GLLB-SC gives GeSi5N8 (space group Pm) (-3% biaxial strain in the (001) plane) a calculated band gap of 6.3 eV.